First-principles data

1. low-density a-InGaZnO4 (ρ = 4.75 g/cm³), In atom (bonded to 5 O; to 6 O without the defect; 2.55 Å from the defect) at interstitial H (charge -1; as a hydroxyl; nearest metals In at 2.5 Å, Zn at 2.6 Å, In at 2.8 Å, Zn at 2.8 Å and Zn at 2.8 Å): DFT (r2SCAN) (remark: such values missed their lab check, which had only other elements; a learned potential made the glass; metals trap two of the electrons, and in HSE06 such forms are almost never as stable as charge +1; includes a lasting rearrangement of the glass) C_Q(¹¹⁵In) -284 MHz, quadrupole asymmetry parameter η 0.07